Calculations on thermal ALD of MoSi$_2$ on Si-terminated tetragonal MoSi$_2$(112) from Mo(N(CH$_3$)$_2$)4, then Si$_2$H$_6$ (doses: 10 Pa for 2 s then 100 Pa for 10 s, with 5 s purges) with a mean-field microkinetic model on r2SCAN+rVV10//rev-vdW-DF2 (worse than guessing on published processes) (remark: this model missed its lab check; growth from the precursor alone may be false; the model has no sink for the precursor's carbon, so any that stays limits growth; saturation is unsure, as dense layers rebuild the surface; self-limited growth) yield a net growth per cycle (GPC) of Mo at 200 °C of 0.82 atoms/nm² and a net growth per cycle (GPC) of Si at 200 °C of 1.6 atoms/nm².
Calculations on two-step molybdenum thermal ALD on a Mo(110) substrate with a MoO$_2$I$_2$–AlH$_3$(N(CH$_3$)$_3$) pulse sequence (doses: 10 Pa for 2 s then 100 Pa for 10 s, with 5 s purges) with a mean-field microkinetic model on r2SCAN+rVV10//rev-vdW-DF2 (worse than guessing on published processes) (remark: this model missed its lab check; saturation is unsure, as dense layers rebuild the surface; the cycles deposit an excess of the co-reactant's metal, with solid Al2O3 favoured; the co-reactant alone keeps depositing its own metal; not yet steady) yield a net growth per cycle (GPC) of Mo at 200 °C of 0.011 atoms/nm².